Computed values

Task: estimate the r2SCAN+rVV10 result for monoclinic In2Sb2SeS (Pm) (remark: doubtful: it includes the strain energy of another functional's geometry).
Answer: energy of mixing ΔE_mix (reference states: InSbSe and InSbS, both in space group Pm) -2.266 meV atom⁻¹